| Compound | Case | Theory | Result |
|---|---|---|---|
| Ga(CH3O)2(CH3)···CH3OH precursor complex on the gas-phase protolysis pathway to Ga(CH3O)3 + CH4 | in the singlet electronic state | ωB97X-D3(BJ) | H-C distance (bond that the reaction forms) 3.72 Å; H-C Mayer bond order (bond that the reaction forms) 0.00 |
| post-reactive complex in the gas-phase reaction of Rh(CH2CHCH2)3 with CH3CH2OH to give Rh(CH2CHCH2)2(CH3CH2O) and CH3CHCH2 | in the singlet electronic state | ωB97X-D3(BJ) | H-C distance (bond that the reaction forms) 1.10 Å; H-C Mayer bond order (bond that the reaction forms) 0.95 |
| the reactant complex of the gas-phase protolysis Nb(CH3)3Cl2 + N2H4 → Nb(NH2NH)(CH3)2Cl2 + CH4 | singlet | ωB97X-D3(BJ) | H-C distance (bond that the reaction forms) 2.60 Å; H-C Mayer bond order (bond that the reaction forms) 0.00 |
| transition state of the gas-phase protolysis NbH3Cp2 + CH3OH → NbH3(CH3O)Cp + CpH | on the singlet surface | ωB97X-D3(BJ) | H-C distance (forming bond) 1.33 Å; H-C Mayer bond order (forming bond) 0.55 |
| gas-phase protolysis NiCp2 + PH3 → Ni(PH2)Cp + CpH | - | ωB97X-D3(BJ) | H-C distance (new bond in the second product) 1.11 Å; H-C Mayer bond order (new bond in the second product) 0.92 |
| product complex of the gas-phase protolysis Ru(dmpd)2 + HI → Ru(dmpd)I + Hdmpd | singlet; Hdmpd: 2,4-dimethyl-1,3-pentadiene, dmpd: 2,4-dimethylpentadienyl | ωB97X-D3(BJ) | H-C distance (bond that the reaction forms) 1.10 Å; H-C Mayer bond order (bond that the reaction forms) 0.96 |
| the product complex of the gas-phase protolysis MoHCp(CO)3 + HCl → MoHCl(CO)3 + CpH | singlet | ωB97X-D3(BJ) | H-C distance (bond that the reaction forms) 1.10 Å; H-C Mayer bond order (bond that the reaction forms) 0.94 |
| pre-reaction complex of the gas-phase protonolysis AlH(CH3)2 + (CH3)2NNH2 → AlH(CH3N(CH3)NH)(CH3) + CH4 | in the singlet electronic state | ωB97X-D3(BJ) | H-C distance (bond that the reaction forms) 2.90 Å; H-C Mayer bond order (bond that the reaction forms) 0.00 |
| Rh(CH2CHCH2)(CO)2···PH3 precursor complex on the gas-phase protolysis pathway to Rh(PH2)(CO)2 + CH3CHCH2 | in the singlet electronic state | ωB97X-D3(BJ) | H-C distance (bond that the reaction forms) 3.46 Å; H-C Mayer bond order (bond that the reaction forms) 0.00 |